DFT results

* initially bare Cu(110), after adsorbing 1.4 Cl per nm², 0.72 nm² cell: r2SCAN+rVV10 (remark: this method missed its lab check on level shifts) E_vac − EF 5.02 eV, ΔΦ relative to the unmodified surface 0.47 eV
* pseudomorphic rhenium on platinum (111), 3 atomic layers thick: r2SCAN+rVV10 (remark: the slab's magnetism may be an artefact) E_vac − EF 5.12 eV, shortest interfacial bond length to substrate Pt 2.68 angstrom, net Bader charge per atom of the first layer 0.26 e, surface-layer spin moment per atom, magnitude, from Hirshfeld analysis 0.00 μB, εd − EF (top layer) -0.56 eV